Computed values

crystal  space group  case  measured  method  remark  result
In₅P₄Sb  Imm2, No. 44  under biaxial strain of -2.4% in the (100) plane  -  HSE06  -  theoretical lowest direct band-gap energy E_dir 0.988 eV
MgGeP₂  I-42d, No. 122  under biaxial strain of -1% in the (100) plane  unstrained MgGeP2 (sphalerite, F-43m): band gap 2.0 eV  HISS+SOC  -  theoretical lowest direct band-gap energy E_dir 2.278 eV; strain energy 1.588 meV/atom; direction-averaged in-plane stress σ_ip (positive for tension) -1.186 GPa
InGa4As5  I-4  -  Ga0.8In0.2As (alloy, F-43m): band gap 1.13 eV (film, 300 K, direct; epitaxial single crystal on (100) GaAs, n = 1e17-1e18 cm-3, electroreflectance)  optB88-vdW  doubtful: the gap is so narrow that the bands may be crossed or inverted  theoretical lowest direct band-gap energy E_dir 0.110 eV
LaTe2  P21/c  -  -  r2SCANh  -  theoretical lowest direct band-gap energy E_dir 1.030 eV
LaPdAs  F-43m  -  -  B1WC  -  theoretical lowest direct band-gap energy E_dir 1.540 eV
Cs₄Br₃I  Cmmm, No. 65  -  -  GW (G0W0 from HSE06)  -  theoretical lowest direct band-gap energy E_dir 6.629 eV
Ba₅P₄  Cmce, No. 64  under biaxial strain of -1.5% in the (001) plane  -  HSE06  -  theoretical lowest direct band-gap energy E_dir 1.779 eV
Mg2BrI3  Pm  +3% uniaxial strain along [010], other dimensions held  -  DD-r2SCANH  -  theoretical lowest direct band-gap energy E_dir 5.763 eV
SnBeLi₂Se₄  I-4, No. 82  -  -  LDA  -  theoretical lowest direct band-gap energy E_dir 1.741 eV
Ga3Al4P6As  R3m  -  -  BEEF-vdW  -  theoretical lowest direct band-gap energy E_dir 1.621 eV
Al₃In₃Sb₂As₄  P3m1, No. 156  at p = 4 GPa  -  HSE06  -  theoretical lowest direct band-gap energy E_dir 1.164 eV
Cu₂CaSe₂  P-3m1, No. 164  -  -  GW (G0W0 from HSE06)  -  theoretical lowest direct band-gap energy E_dir 1.760 eV
ZnAu₂SiO₄  I-4, No. 82  -  -  HSEsol  doubtful  theoretical lowest direct band-gap energy E_dir 0.726 eV
Cd₃Ca₂Se₄Te  Cm, No. 8  [100] axis strained uniaxially by +2.25%  -  HSE06  -  theoretical lowest direct band-gap energy E_dir 1.992 eV; strain energy 2.752 meV/atom; stress along the uniaxial loading direction (positive for tension) 1.454 GPa
t-ZrO₂  -  applied [100]–[001] shear of +3%  ZrO2 (tetragonal, P42/nmc): smallest direct gap 5.87 eV (film, nanostructure, 5 nm layers in Al2O3 nanolaminate, Al2O3 absorption subtracted, optical transmission and reflection)  HSE06  -  theoretical lowest direct band-gap energy E_dir 5.783 eV
CaGe₄O₉  C2, No. 5  under biaxial strain of -0.5% in the (010) plane  -  r2SCAN+D3(BJ)-ATM  -  theoretical lowest direct band-gap energy E_dir 4.043 eV
Li2PbS3  Imm2  -  -  HSE06  -  theoretical lowest direct band-gap energy E_dir 1.976 eV
BaLiAs  P6₃/mmc, No. 194  -  -  EV93  -  theoretical lowest direct band-gap energy E_dir 1.295 eV
GaZnAgS₃  Cm, No. 8  -  -  sX-LDA  -  theoretical lowest direct band-gap energy E_dir 1.669 eV
BaCdSe2O6  R-3  -  -  r2SCANh+SOC  -  theoretical lowest direct band-gap energy E_dir 5.539 eV
ZrPd2O6  P-31m  -0.5% uniaxial strain along [1-100]  -  r²SCAN  -  theoretical lowest direct band-gap energy E_dir 1.541 eV
Zn₂Cd₂Se₃Te  C2, No. 5  -  -  LDA  -  theoretical lowest direct band-gap energy E_dir 0.707 eV
rhombohedral KNbO3  R3m  +1.5% uniaxial strain along [1-100]  -  WC  -  theoretical lowest direct band-gap energy E_dir 2.961 eV
TiHfMg₂O₆  R3, No. 146  -  -  LAK  -  theoretical lowest direct band-gap energy E_dir 4.349 eV